Compound & Symmetry & System & Theory & Remark & Result \\
\hline
neutral Na atom interacting with a neutral Pt atom in vacuum & - & lowest electronic state found, relative to the separate atoms & scalar-relativistic MP2 & not checked against measurements; lacks spin-orbit coupling, which matters here & pair potential V(r) at r = 1.5 Å 9.271 eV; pair potential V(r) at r = 1.6 Å 5.475 eV; pair potential V(r) at r = 1.8 Å 1.414 eV; pair potential V(r) at r = 2 Å -0.712 eV; pair potential V(r) at r = 2.2 Å -1.880 eV \\
clean C54-TiSi₂(001) surface & - & reaction HfCp2Me2 → Hf(C5H5)Me2* + C5H5* (HfCp2Me2 = bis(cyclopentadienyl)dimethylhafnium), 1.57 nm² cell & rev-vdW-DF2//r2SCAN+rVV10 & r2SCAN+rVV10 missed its lab check on barriers; a lower, reacted state exists; other bonds change too; the saddle may be that of another motion; the slab has a lower form & activation energy from the adsorbed state 0.26 eV \\
otherwise H-saturated Ge(110) surface & - & band of the antisymmetric deformation of SiH3 bonded to Ge (2 modes per cell) at the reacting site after the step SiH4(g) → SiH3* + H* (at two bonded surface atoms (bare Ge and bare Ge)), 1.4 nm² cell & rev-vdW-DF2 & not checked against measurements; the product may have lower forms & IR intensity per cell from the dynamic dipole normal to the surface 4.7 km/mol \\
alpha-gallium(III) nitride & - & Be diffusing interstitially, path: the lowest for long-range travel within one plane, charge +2 & DFT-PBEsol & a rival form or path lies close; not checked against measurements & lowest principal value of the migration dipole tensor, P_saddle − ⟨P_ground⟩ with the ground state averaged over its orientations (positive when it dilates the lattice) -1.3 eV; middle eigenvalue of ΔP = P_saddle − ⟨P_ground state⟩, with ⟨ ⟩ the average over orientations (positive for lattice expansion) -1.1 eV; highest principal value of the activation elastic dipole tensor (saddle point minus orientation-averaged ground state, positive for expansion) 0.9 eV \\
α-quartz silicon dioxide & - & P_Si-Mg_Si, charge 0, spin 1/2, about C1 symmetry, nucleus: Si with 4 O at 1.58 to 1.64 Å, 4.02 Å from the atom with the most spin & DD-PBE0 on HSE06 geometries & HSE06, which gave the structure, may spread the hole too far & site spin magnetisation (Voronoi-cell integration) 0.000 electrons \\
SiFI₂* → SiI₂* + F* on Co/Si-terminated CoSi(100) & - & - & RPBE//rev-vdW-DF2 & - & forward barrier Ea,fwd, referenced to the adsorbed reactant 1.70 eV \\
tetragonal SrTiO3 & I4/mcm & Mg on Ti's site, charge -1, spin 1/2, about C1 symmetry, nucleus: Mg with 6 O at 2.02 to 2.10 Å, part of the defect, 2.1 Å from the atom with the most spin & DFT-HSE06 & this charge is never the stable one; some of the distortion may be the host's own & magnesium-25 quadrupole coupling constant eQV_zz/h 3.46 MHz; asymmetry parameter of the electric-field-gradient (EFG) tensor 0.31; site spin magnetisation (Voronoi-cell integration) 0.003 electrons; d-projected spin magnetization within the atom's PAW sphere 0.001 electrons \\
substitutional Br on one Si site 4.6 Å below the Si-terminated NiSi₂(111) surface & - & - & RPBE on rescaled rev-vdW-DF2 geometries & the same calculation in rev-vdW-DF2 missed its lab check on pure metals & substitution energy of Br for Si (Br referenced to gas-phase HBr minus ½ H₂, Si to solid Si) 3.71 eV \\
gas-phase reaction Hf(NHMe)(NMe2)3 → HfH(NMe2)3 + HN=CH2 & - & - & ωB97M-V//PBE0-D3(BJ) & not checked against measurements & reaction enthalpy ΔHr at T = 298 K 195.0 kJ/mol; free energy change ΔG for the reaction at 298 K, 1 bar 152 kJ/mol; free energy change ΔG for the reaction at 500 K, 1 bar 121 kJ/mol; free energy change ΔG for the reaction at 700 K, 1 bar 90 kJ/mol \\
4-layer stack of H-MoTe2 in AbA BaB AbA BaB stacking & - & sites lettered from the bottom, anions in capitals & rev-vdW-DF2 with spin-orbit coupling & not checked against measurements & ⟨φ⟩_2 − ⟨φ⟩_1 (layer averages of the electrostatic potential at the atoms, numbered from the lowest layer) 8.2 mV; ⟨φ⟩_3 − ⟨φ⟩_2 (layer averages of the electrostatic potential at the atoms, numbered from the lowest layer) 0.0 mV; ⟨φ⟩_4 − ⟨φ⟩_3 (layer averages of the electrostatic potential at the atoms, numbered from the lowest layer) -8.2 mV \\
aqueous [In(NH3)4(H2O)2]³⁺ & - & octahedral, singlet & ωB97M-V/SMD//B3LYP-D4 with 12 explicit outer waters & - & total IAO charge on the outer water molecules 0.59 e \\
otherwise H-saturated Ge(001)(2×1) & - & reaction SiH4(g) → SiH3* + H* (dissociative adsorption; SiH3 goes to the Ge atom and H to the Sn atom) at the two atoms of one dimer (bare Ge and bare Sn), 2.56 nm² cell & RPBE//r2SCAN+rVV10 & r2SCAN+rVV10 missed its lab check on barriers & activation barrier relative to the adsorbed state 1.64 eV; energy of the transition state above the separated reactants 1.71 eV; barrier for the reverse reaction 2.31 eV; overall barrier height, largest energy difference between any state and a later, higher one 1.71 eV \\
sinoite (disilicon dinitride oxide) & - & Moᵢ & r2SCAN with HSE06 band edges & a lower state may be missing; less sure for a partly filled d or f shell; an unsure finite-size correction; a charge may not be stable; the host's gap may be too narrow & trap level Et − Ev (2-/3-) 5.58 eV; trap depth Ec − Et (2-/3-) 1.04 eV \\
aqueous cleavage of the Si-H bond of Si(OSiH3)3-H (a cluster model of silicon's native oxide) by F⁻ & - & 3 further explicit waters, etchant at 1 mol/L, associative path & ωB97M-V/SMD//B3LYP-D4 & this method missed its lab check; in ωB97M-V/SMD it lies below a neighboring minimum, so is no barrier from that side & ΔG‡(TS1) vs. separated reactants (Si–F formation, 25 °C) 35.9 kJ/mol \\
Zn-Hf co-doped wurtzite GaN with 8.33% Zn and 8.33% Hf on the cation sites & - & (0001) film at -2% biaxial strain, one quasi-random Ga40Zn4Hf4N48 cell & r2SCAN+rVV10 & - & mean BEC of Ga perpendicular to c 2.64 e; mean Z*zz of Ga (z ∥ c) 2.79 e; mean BEC of Zn perpendicular to c 1.86 e; mean Z*zz of Zn (z ∥ c) 2.08 e; mean BEC of Hf perpendicular to c 3.55 e; mean Z*zz of Hf (z ∥ c) 4.01 e \\
adsorbate layer of SiCl on CoSi₂(111) with Si termination & - & 1.12 nm² cell & rev-vdW-DF2 & lies above a mixture of thinner and denser layers in rev-vdW-DF2 & Φ(θ = 3.6 nm⁻²) 5.29 eV; mean atoms-in-molecules (Bader) net charge per adsorbate at 3.6 per square nanometre 0.04 e; Φ(θ = 9.0 nm⁻²) 5.27 eV; mean atoms-in-molecules (Bader) net charge per adsorbate at 9.0 per square nanometre 0.04 e \\